{"compound": "Tl2SbF5", "space_group": "I4mm", "method": "vdW-DF-cx", "magnetic moment [μ_B/atom]": 0.00}
{"compound": "HgNa₂Sr₂", "space_group": "P4/mmm", "method": "r2SCAN", "magnetic moment [μ_B/atom]": 0.00}
{"compound": "K3BaMgSi", "space_group": "Pmmn", "method": "r2SCAN", "magnetic moment [μ_B/atom]": 0.00}
{"compound": "AsCHfTa", "space_group": "P6̄m2", "method": "r2SCAN", "magnetic moment [μ_B/atom]": 0.00}